First-principles data

MACE-MPA-0 (machine-learned potential) gives monoclinic Ti₂CoIrRh₂ intermetallic (space group P2/c, no. 13) an atomic volume of 14.1 A^3/atom.
LDA gives the (010) surface of KAsF6 (space group C2/m) (7.7 Å film) an electron affinity of 4.27 eV.
GFN1-xTB (tight binding) gives monoclinic SiGeC₃ (space group Cm, no. 8) an atomic volume of 10.6 A^3/atom.
r²SCAN gives a (110)-oriented surface of tetragonal Ru₂PtNiAl₄ intermetallic (space group P4mm, no. 99) (6.4 Å thick) a γ_surf of 1.93 J/m².
GGA-PBEsol gives a neutral iridium-site vacancy (V_Ir) (next to 12 Ir) in tetragonal Ir₃Pt intermetallic (space group P4/mmm, no. 123) (Ir-rich limit, 48-atom supercell) a formation enthalpy of 1.94 eV.
HSE gives a free-standing 2D crystal of monoclinic Mo₅Se₈Te₂ (space group Cm, no. 8) (1 monolayer) an E_vac − E_VBM of 5.54 eV.
BEEF-vdW gives substitutional zinc on the gallium site (Zn_Ga) (site 2 of 3) in orthorhombic La₂NiGa₈ intermetallic (space group Cmmm, no. 65) (1/24 substitution) a density of electronic states g(E) within roughly 0.4 eV on either side of the Fermi level of 0.424 states/eV per atom.
r²SCAN gives a (110)-oriented surface of cubic RhPSe (space group P2₁3, no. 198) (8.2 Å thick) an average nearest-neighbor distance of 2.291 angstrom, a slab thickness between the outermost nuclei of 7.797 angstrom and a separation of the closest pair of atoms of 2.204 angstrom.
BEEF-vdW predicts that tetragonal LaCoNiP₂ (lanthanum cobalt nickel phosphide) (space group I4̄m2, no. 119) has a magnetic moment per atom of 0.26 μB per atom.
r²SCAN gives tetragonal AlPd₁₁Sn₄ intermetallic (space group P4/mmm, no. 123) (middle impurity pair) (remark: doubtful) an E(pair) − E(isolated defects) of 1.032 eV.
r2SCAN+SOC gives orthorhombic TaTiNbMo₅ intermetallic (space group Fmm2, no. 42) (remark: doubtful: it includes the strain energy of another functional's geometry) an enthalpy of mixing ΔH_mix from the I4/mmm end members TaNb₂Mo₅ and TaTi₂Mo₅ of -10.30 meV per atom.
PBEsol+DMFT gives Br substituting for Cl (site 1 of 2) in Na2PbMnCl6 (space group R3) (1 in 24) a largest lasting magnetic moment of any d shell in the paramagnetic regime of 4.872 μB and a max. d-shell μ_inst of 4.885 μB.
HSE gives a (110)-oriented surface of tetragonal Ta₅WRu₄ intermetallic (space group P4/mmm, no. 123) (9.0 Å thick) (remark: doubtful: it includes the strain energy of another functional's geometry) a γ_surf of 2.39 J/m².
AM05 gives a (112̄0)-oriented surface of trigonal Ti₂C (titanium carbide) (space group P3̄m1, no. 164) (9.1 Å thick) a density of electronic states g(E) within roughly 0.2 eV on either side of the Fermi level of 0.974 states/eV per atom.
GGA-PBEsol gives Hf2C (space group P-3m1) a bulk modulus of 142 GPa.
GGA-PBEsol gives a (101̄0)-oriented surface of trigonal Y₃ZnAl₂ intermetallic (space group P3̄m1, no. 164) (4.4 Å thick) a density of electronic states g(E) within roughly 0.2 eV on either side of the Fermi level of 0.889 states/eV per atom.
r²SCAN gives a neutral oxygen interstitial defect (Oᵢ) in cubic Ti₄Co₇Ge₆ (titanium cobalt germanide) (space group Im3̄m, no. 229) (simulation box of 34 atoms) (remark: doubtful: the average over energy may be far from the value at the Fermi level itself, and can even change the other way) a density of electronic states g(E) within roughly 0.4 eV on either side of the Fermi level of 0.700 states/eV per atom.
r²SCAN predicts that a (100)-oriented surface of orthorhombic Sc₂InN₃ (scandium indium nitride) (space group Pmmn, no. 59) (9.6 Å thick) has an E_vac − E_VBM of 4.10 eV.
LDA gives rhombohedral Ta₃NbS₈ (tantalum niobium sulfide) (space group R3̄m, no. 166) (remark: doubtful: it includes the strain energy of another functional's geometry) an E_f of -1.26 eV per atom.
r2SCAN+rVV10 predicts that a free-standing 2D crystal of monoclinic Zr₂Sn₂S₇Se (space group Pm, no. 6) (2-layer stack) has a calculated minimum direct energy gap of 0.585 eV.
r2SCAN-L predicts that SnAs (space group P63/mmc) has a calculated E_gap of 0.00 eV.
r²SCAN predicts that Zr2Nb3Fe (space group R-3m) has a density of electronic states g(E) within roughly 0.4 eV on either side of the Fermi level of 0.857 states/eV per atom.
GGA-PBEsol gives a (001)-oriented surface of orthorhombic LiCaAs (lithium calcium arsenide) (space group Pnma, no. 62) (11.8 Å thick) a γ_surf of 0.89 J/m².
r2SCAN+rVV10 predicts that a neutral oxygen-site vacancy (V_O) (site 2 of 2) in rhombohedral Sc₂CoSnO₆ (scandium cobalt tin oxide) (space group R3, no. 146) (simulation box of 40 atoms) has a total spin magnetic moment of the cell of 12 μB and a maximum site-projected spin moment of 2.625 μB.